DFT results

## gaseous MgEt(NH2)⁻, doublet, anion of: amido(ethyl)magnesium
ωB97X-D3(BJ) results
Mg-C distance (center to ligand): 2.156 Å
Mg-N distance: 1.956 Å
C-Mg-N angle: 121 degrees

## gaseous MgMeCl, name: chloro(methyl)magnesium
ωB97X-D3(BJ) results
Mg-C distance: 2.066 Å
Mg-Cl distance: 2.191 Å
C-Mg-Cl angle: 180 degrees

## gaseous MgCp, name: (cyclopentadienyl)magnesium
ωB97X-D3(BJ) results
Mg-C distance (center to ligand): 2.345 Å

## gaseous MgMe(NH2), name: amido(methyl)magnesium
ωB97X-D3(BJ) results
Mg-C distance: 2.079 Å
Mg-N distance: 1.896 Å
C-Mg-N angle: 180 degrees